NiSnNb2O8 [C2/m] | DFT-LDA (remark: doubtful) | electron band mass: 3.86 m_0
MgCoIr3O8 [P63mc] | PBE+U | a-axis length: 6.181 Å | c: 9.230 Å
InTe, sheet | PET-MAD-S 1.6 (machine-learned potential) | frequency of the lowest Γ-point optical mode (negative values denote imaginary frequencies): 28.09 cm⁻¹
orthorhombic W₂MoO₉ [Cmmm, No. 65], under uniaxial strain of -0.75% in the [010] direction | DFT (PBEsol) | V/N: 14.9 Å^3/atom
orthorhombic YHfNO₂ [Pmma, No. 51] | DFT (r2SCAN) | hole eff. mass (directional harmonic avg.): 0.514 m_0
NaCl-type InAs, under uniaxial strain of +1.6% in the [110] direction | DFT-LDA | density of states within about 0.2 eV of the Fermi energy: 0.564 states/eV per atom | mean magnitude of the group velocity on the Fermi surface: 8.431 10⁵ m/s
hexagonal Mg₅Co₉P₇ [P6̄, No. 174] | DFT (PBE) (remark: doubtful: the cell isn't fully relaxed) | E_form: -0.39 eV atom⁻¹
orthorhombic Li₃GeC₂ [Imm2, No. 44] | HSE06@PBE | computed direct gap E_g,dir: 1.812 eV
Si2TeO3 [C2] | DFT-LDA | computed direct gap E_g,dir: 2.576 eV
SrCaPt3O8 [R3m], -2.4% uniaxial strain along [11-20] | DFT (PBEsol) | computed band-gap energy: 0.73 eV
trigonal ordered CdS₀.₅Se₀.₅ [P3m1, No. 156] | TPSS | V/N: 27.9 Å^3/atom
monoclinic Ge₂Bi₂SeTe₄ [Cm, No. 8], biaxial ε_∥ = +1%, (001) plane | WC (remark: doubtful: the gap is so narrow that the bands may be inverted) | electron band mass: 0.09 m_0